perovskite-type BaTiO3 in which cerium replaces 1 of the titanium atoms in 8 formula units (fully relaxed, space group R3m, pseudocubic a ≤ b ≤ c, single-domain response at constant strain, 0 K) was studied in r2SCAN+rVV10 with PBEsol's Born charges and ε∞ (remark: this method missed its lab check; the cell is polar, so this may be a frozen ferroelectric's response), where its mean static relative permittivity equals 30.8, its static dielectric constant ε_0 in the a direction equals 30.8, its static κ along the b axis equals 30.8 and its static permittivity ε_c equals 30.8.
the reaction MoCp2Cl2* → MoCp2Cl* + Cl* on Mo(110) was studied in r2SCAN+rVV10//rev-vdW-DF2 (remark: the same calculation in rev-vdW-DF2 missed its lab check; it probably has a faster way to split; further bonds break past the saddle), where its forward activation barrier from the adsorbed reactant equals 0.28 eV and its E_TS − E(gas-phase reactant) equals -3.32 eV.
Within LC-ωPBE-D3(BJ)/SMD//B3LYP-D4, germanium Ge-Ge bond oxidation (aqueous, oxidizer H2O2, cluster model GeH2(GeH3)-GeH3) (single-step oxidation in 1 M etchant, 3 extra water molecules treated explicitly) (remark: this method missed its lab check; ωB97M-V's barriers for Ge and SiGe are far above those from measured etch rates) is found to have a log10 k (Eyring, per bond, k in s⁻¹, 25 °C, 1 M etchant) of -22.6.
Within r2SCAN, the 11 O atoms (those within 4 Å of the defect) at interstitial H (charge -1; as H on metal; nearest metals Zn at 1.6 Å, In at 2.2 Å, Zn at 2.6 Å, Ga at 2.7 Å and Ga at 3.1 Å) in amorphous In-Ga-Zn-O (In:Ga:Zn = 1:3:6) (remark: not checked against measurements; a learned potential made the glass; usually not the lowest form at this charge; includes a lasting rearrangement of the glass; without the cell's charged background, about 0.2 eV higher per unit of positive charge) is found to have a mean initial-state chemical shift in O 1s binding energy with respect to the same sites in the defect-free host of -0.08 eV.
Within DD-PBE0 on HSE06 geometries, a S–Bi defect pair (SGe–BiGe) in germanium (Ge) (at the measured lattice, charge 0, spin 1/2, about Cs symmetry, nucleus: Bi with 3 Ge at 2.69 to 2.72 Å, part of the defect, 3.58 Å from the atom with the most spin) (remark: this charge is never the stable one; sensitive to the k-mesh; the isotropic part lacks core polarization) is found to have a ²⁰⁹Bi isotropic hyperfine parameter a of 253 MHz and a b for ²⁰⁹Bi (A∥ = a + 2b) of -4.36 MHz.
A Zn atom (bonded to 4 O at 1.99 to 2.10 Å) in amorphous In-Zn oxide (In:Zn = 1:2) (defect-free, quenched sample 6) was studied in HSE06 on r2SCAN geometries (remark: such values missed their lab check; a learned potential made the glass), where its ⁶⁷Zn quadrupolar coupling constant C_Q equals 15.7 MHz.
the reaction Ru(Me-amd)2(CO)2* → Ru(CH3NC(CH3)NCH2)(Me-amd)(CO)2* + H* on Ru(0001) precovered with 1.3 Me-amd per nm² (1.59 nm² cell, Me-amd: N,N'-dimethylacetamidinate) was studied in RPBE//rev-vdW-DF2 (remark: the search may have missed a lower arrangement of the layer), where its forward activation barrier from the adsorbed reactant equals 0.48 eV and its E_TS − E(gas-phase reactant) equals 0.43 eV.
Within r2SCAN ΔSCF on r2SCAN+rVV10 geometries, an O atom (in C4H11O3Ti; bonded to C and Ti, and to Ti of the surface) of the adsorbed product of the step O-Ti(OEt)3* + H2O → O-Ti(OH)(OEt)2* + EtOH (earlier: Ti(OEt)4 monomer binds at O-H and loses OEt as EtOH) on hydroxylated anatase TiO2 (001) facet with 4.7 singly coordinated OH groups per nm² (0.78 nm⁻² coverage) (remark: not checked against measurements; the real surface's full reconstruction is left out; the product may have lower forms) is found to have a core-level O 1s binding-energy shift (relative to O bonded to C and Ti in gaseous Ti(OEt)4) of 0.44 eV, an initial-state part of the O 1s shift (relative to O bonded to C and Ti in gaseous Ti(OEt)4) of 1.78 eV and a final-state (screening) part of the O 1s shift (relative to O bonded to C and Ti in gaseous Ti(OEt)4) of -1.34 eV.
An O atom (neighbours Ga at 1.87 Å (which has 3 O), Zn at 1.91 Å (4 O), Zn at 1.96 Å (4 O); 2.74 Å from the defect) at an O vacancy holding one H (charge -1; as H on metal; the missing O was bonded to 2 Ga and 1 Zn; nearest metals Zn at 1.7 Å, Ga at 1.7 Å, Ga at 2.1 Å, Zn at 3.4 Å and Ga at 3.5 Å) in amorphous gallium zinc oxide with an atomic Ga:Zn ratio of 1:1 was studied in LAK on r2SCAN geometries (remark: such values missed their lab check; a learned potential made the glass; metals trap two of the electrons), where its ¹⁷O NMR quadrupolar coupling parameter C_Q equals 4.60 MHz and its electric field gradient asymmetry parameter equals 0.38.
Al on Si's site next to Hf on Si's site in α-quartz SiO2 in P3221 (charge 0, spin 1/2, about C1 symmetry, nucleus: Si with 4 O at 1.60 to 1.62 Å, 5.46 Å from the atom with the most spin) was studied in r2SCAN on HSE06 geometries (remark: HSE06, which gave the structure, may spread the hole too far), where its Voronoi spin population of the atom equals 0.000 electrons.
Within HSE06, substitutional Mn on the Hf site (MnHf) in ordered Hf0.5Zr0.5O2 in Pc (polar orthorhombic phase, Hf and Zr in alternate (001) planes, charge +1, spin 2, about C1 symmetry, nucleus: Zr with 7 O at 2.02 to 2.33 Å, 3.28 Å from the atom with the most spin) (remark: not checked against measurements; a state with opposed spins is lower; the ground state is unsure; the sign means little, as η is near 1) is found to have a ⁹¹Zr quadrupole coupling constant C_Q of 26.1 MHz and an asymmetry parameter η of 0.91.
the second intermediate (Int2) in aqueous H3PO4/H3O⁺ cleavage of the Si-O bond in the Si(OSiH3)(OH)2-OH SiO2 cluster model (3 further explicit waters, etchant at 1 mol/L, its parts already together, associative path; at this point: adduct) was studied in B3LYP-D4/C-PCM, where its Si–O(leaving group) distance equals 1.899 Å.
Within PBEsol, Sr,Ta-codoped polar orthorhombic Hf0.5Zr0.5O2 (Pca2₁) with 6.25% Sr and 12.5% Ta on the cation sites (fully relaxed at zero stress, one Hf13Zr13Ta4Sr2O64 special quasirandom structure, uniform switching path that exchanges the polar and spacer layers) (remark: not checked against measurements) is found to have a relative energy of the reversed state (initial state = 0, dopants not redistributed) of 4.6 meV per formula unit and a half of the polarisation reversal 2P_s along the c-axis of 50.8 μC/cm².
AlI3(ads) on (Al,Ni)-terminated NiAl(110) with Cl preadsorbed at 7.5 nm⁻² (0.94 nm² surface supercell) was studied in r2SCAN+rVV10//rev-vdW-DF2 (remark: the same calculation in rev-vdW-DF2 missed its lab check on clean surfaces; it may split as it lands), where its E_ads (negative if bound) equals -1.35 eV.
Within r2SCAN-D4//ωB97X-D3(BJ), the complex of TaH4(CH3O) with AlH2(CH3O) formed when TaH3(CH3O)2 and AlH3 exchange ligands in the gas phase (spin multiplicity 1) (remark: not checked against measurements) is found to have a ΔH(298 K) relative to separated reactants of -150.5 kJ mol⁻¹.
The Si recoil in disilicon dinitride oxide (Si2N2O) (sinoite structure, c < b < a, PKA with 3 N and 1 O nearest neighbours, 200 atoms at 0 K, launch direction [0.4 -1 0.14] lying 32° from the nearest bond, closest pass 0.5 Å to the Si atom 3.0 Å ahead, a single trajectory at a recoil energy of 56.3 eV) was studied in RPBE on r2SCAN geometries (remark: not checked against measurements), where its E_stored (relaxed defect configuration) equals 4.57 eV.
Within harmonic transition-state theory on optB88-vdW//rev-vdW-DF2, the reaction Al(Me-amd)Cl* → AlCl* + Me-amd* on Al/Cu-terminated θ-CuAl2(101) (Me-amd: N,N'-dimethylacetamidinate) (remark: the same calculation in rev-vdW-DF2 missed its lab check on barriers; the surface itself rearranges; DFT didn't follow the whole path) is found to have a log₁₀ of the forward rate constant k_f (s⁻¹) at 200 °C of 5.9, a log₁₀ of the forward rate constant k_f (s⁻¹) at 300 °C of 6.8, a log₁₀ of the forward rate constant k_f (s⁻¹) at 400 °C of 7.5 and a log10 of the reverse rate coefficient in s⁻¹ per surface site at 300 °C, for unit coverages of the reacting species of 10.5.
Within rev-vdW-DF2, an ordered monolayer of the carboxylic acid C8H8O2 (R-COOH → RCOO* + ½ H2, R = benzyl) on clean copper (111) surface (areal density 3.64 nm⁻², 1-molecule supercell) (remark: this kind of calculation missed its lab check; such changes were mostly too negative) is found to have a WF shift vs. uncoated substrate of -0.65 eV.
Within PBE0-D3(BJ)/SMD//B3LYP-D4 with 12 explicit outer waters, the reduction half-reaction of [VOF3(H2O)]⁻ in aqueous solution, [VOF3(H2O)]⁻ + H2O + H⁺ + e⁻ → [VF3(OH)(H2O)2]⁻ (remark: the method's mean absolute error on like measurements is 0.19 V) is found to have a standard reduction potential vs. SHE of 0.28 V.
An O atom (bonded to 4 Zn; 2.92 Å from the defect) (the higher in coupling of 2 such) at an O vacancy holding one H (charge +1; as H on metal; the missing O was bonded to 5 Zn; nearest metals Zn at 1.9 Å, Zn at 2.3 Å, Zn at 2.3 Å, Zn at 2.4 Å and Zn at 2.7 Å) in amorphous gallium zinc oxide with an atomic Ga:Zn ratio of 1:5 was studied in HSE06 on r2SCAN geometries (remark: such values missed their lab check; a learned potential made the glass), where its ¹⁷O NMR quadrupolar coupling parameter C_Q equals -3.09 MHz.
Within r2SCAN ΔSCF, an N atom (bonded to 6 Ti at 2.08 to 2.20 Å; 3.0 Å from the defect's centre; 2.1 Å into the electrode from the electrode's outer plane) at an N vacancy (4.2 Å into the electrode from the electrode's outer plane) in a stack of monoclinic HfO2(010) slab contacted on both sides by TiN(001) (remark: atoms' shifts narrowly missed their lab check; one small model of the interface; the stack has a lower, rebuilt form) is found to have a N 1s BE (vs. E_F, calibrated to one measured line) of 397.18 eV and a ΔBE of N 1s (reference: mean line inside the electrode, defect absent) of 0.15 eV.
AsH3 adsorbed on bare Al(111) (coverage 0.91 per nm², intact) was studied in r2SCAN+rVV10, where its change in work function on adsorption (ΔΦ) equals -0.51 eV.
Within DD-RSH-CAM, substitutional O on the F site (OF) in sellaite (magnesium difluoride) (remark: the carriers may be the host's own; a charge may not be stable; a further charge may be stable; this method missed its lab check) is found to have a most positive stable charge state of 3 e.
Within rev-vdW-DF2, inward S diffusion at the C54 TiSi2(131) surface with Si/Ti termination (axes a < b < c, 1.4 S atoms/nm², from its most stable site on the surface to that 2.15 to 4.3 Å deep) (remark: not checked against measurements; rough, as the saddle is mainly a motion of other atoms; the saddle leads to a state with a displaced host atom) is found to have a ΔZPE‡ of -0.01 eV and an attempt frequency at 300 °C of 3.8e+12 s⁻¹.
the gas-phase abstraction Rh(MeCp)(chd) + OH → Rh(cyclo[C(CH2)CHCHCHCH])(chd) + H2O (chd: 1,3-cyclohexadiene) was studied in ωB97M-V//ωB97X-D3(BJ) (remark: this method missed its lab check on transition metals' reaction enthalpies), where its ΔH of reaction at 298 K equals -105.6 kJ mol⁻¹, its Gibbs free energy of the products relative to the reactants at 100 °C and 1 bar equals -108.4 kJ mol⁻¹, its Gibbs free energy of the products relative to the reactants at 200 °C and 1 bar equals -109.2 kJ mol⁻¹, its Gibbs free energy of the products relative to the reactants at 300 °C and 1 bar equals -110.1 kJ mol⁻¹ and its Gibbs free energy of the products relative to the reactants at 400 °C and 1 bar equals -111.0 kJ mol⁻¹.
Within r2SCAN ΔSCF on r2SCAN+rVV10 geometries, an N atom (in C6H18N3Sn; bonded to 2 C and Sn; accepting an H bond from O) of the adsorbed product of the step O-H* + Sn(NMe2)4 → O-Sn(NMe2)3* + HNMe2 on hydroxylated wurtzite ZnO(10-10), with 3.0 terminal OH, 3.0 bridging OH and 3.0 H2O per nm² (coverage 0.75 per nm²) (remark: not checked against measurements; the product may have lower forms) is found to have a N 1s core-level shift (CLS) referenced to N with 2 C and one Sn as bonded neighbors in the isolated Sn(NMe2)4 molecule of -0.37 eV, an initial-state N 1s binding-energy shift vs. N bound to 2 C and Sn in gas-phase TDMASn of 0.69 eV and a relaxation contribution to the N 1s BE shift relative to N bonded to 2 C and Sn in the free Sn(NMe2)4 molecule of -1.06 eV.
Within HSE06 on r2SCAN geometries, an O atom (neighbours Ga at 1.93 Å (which has 4 O), In at 2.18 Å (6 O), In at 2.26 Å (4 O), In at 2.27 Å (6 O); 2.56 Å from the defect) at an O vacancy (charge 0; the missing O was bonded to 2 In and 1 Ga; nearest metals In at 1.5 Å, In at 1.8 Å, Ga at 2.2 Å, In at 3.6 Å and Ga at 3.7 Å) in amorphous In-Ga-Zn oxide (In:Ga:Zn = 3:2:1) (remark: such values missed their lab check; a learned potential made the glass; the structure isn't a minimum in HSE06) is found to have a ¹⁷O NMR quadrupolar coupling parameter C_Q of -3.67 MHz and an electric field gradient asymmetry parameter of 0.86.
Within ωB97M-V//ωB97X-D3(BJ), the pre-reactive complex in the gas-phase reaction of RhCl3 with (CH3)2NNH2 forming Rh(CH3N(CH3)NH)Cl2 and HCl (spin multiplicity 1) (remark: not checked against measurements; a ground state's spin is unsure) is found to have a ΔH(298 K) relative to separated reactants of -192.4 kJ mol⁻¹.
Substitutional Ir on the Si site (IrSi) in zinc-blende Si0.5Ge0.5 (an ordered alloy, charge 0, spin 1/2, about C3v symmetry, nucleus: Si with 4 Ge at 2.39 to 2.40 Å, 4.03 Å from the atom with the most spin, mean of 3 alike) was studied in r2SCAN on HSE06 geometries (remark: the isotropic part lacks core polarization), where its Si-29 contact hyperfine constant equals -51.1 MHz and its ²⁹Si dipolar hyperfine coupling T (A∥ = a_iso + 2T) equals -5.41 MHz.
K-doped, O-deficient tetragonal HfO2 (P42/nmc) with K on 6.25% of cation sites and compensating vacancies on 4.69% of O sites (zero stress, one Hf30K2O61 special quasirandom structure (SQS)) was studied in r2SCAN+rVV10 (remark: the tetragonal cell is distorted, and is tetragonal only on average), where its calculated density equals 9.959 g/cm^3.
An O atom (neighbours Zn at 1.98 Å (which has 4 O), Zn at 2.01 Å (4 O), Zn at 2.02 Å (4 O), Zn at 2.14 Å (4 O), Zn at 2.24 Å (4 O); 2.37 Å from the defect) at an O vacancy (charge +2; the missing O was bonded to 4 Zn; nearest metals Zn at 1.7 Å, Zn at 2.4 Å, Zn at 2.7 Å, Zn at 2.9 Å and In at 3.1 Å) in amorphous In-Zn oxide (In:Zn = 1:5) (1 eV broadening, energy scale calibrated to ZnO's measured peak) was studied in LAK with a full core hole on r2SCAN geometries (remark: such values missed their lab check; a learned potential made the glass; includes a lasting rearrangement of the glass), where its photon energy at which the O K-edge absorption cross section first reaches 0.25 Mb equals 532.11 eV, its O K-edge XAS intensity-weighted average energy (IWAE, 528–548 eV) equals 538.35 eV, its location of the 1st of 2 maxima in the O K-edge absorption cross-section equals 534.0 eV and its E_peak (O K-edge XAS, 2nd of 2 peaks) equals 545.2 eV.
The reaction NH2(surface) + 1/2 Cl2(g) → Cl(surface) + 1/2 N2(g) + H2(g) on GaN(0001), with NH2 on three in four of the top Ga atoms and NH3 on the rest, after replacing 1.0 NH2 per nm² by Cl (1.05 nm² cell) was studied in r2SCAN+rVV10 (remark: not checked against measurements; the polar slab has an unscreened field), where its mean energy of reaction for building up this coverage from zero equals -1.30 eV.